Calculated properties

Ge3Sb2Se6 in R3m, Si substituting for Sb (site 2 of 2), 25% Si by DFT (LDA) -> near-Fermi-level density of states (DOS, window half-width ≈ 0.4 eV) 0.271 states/eV per atom